Task: estimate the r²SCAN result for orthorhombic GaLa2Ca in Cmcm, orthorhombic.
Answer: mean Bader atomic volume of calcium 19.0 Å³, mean Bader atomic volume of lanthanum 37.5 Å³ and mean Bader atomic volume of gallium 38.8 Å³